First-principles data

Task: estimate the r2SCAN result for KPdPb (space group Pnma).
Answer: calculated band gap 0.00 eV

Q: What does r2SCAN give for BaPd$_4$Cd (space group Cmmm, #65)?
A: The calculated band gap is 0.00 eV.

Q: What does r2SCAN give for NiCuZn (space group Cmmm)?
A: The calculated band gap is 0.00 eV.

Q: What does r2SCAN give for LaIrGa$_2$Si (space group I4mm, #107)?
A: The calculated band gap is 0.00 eV.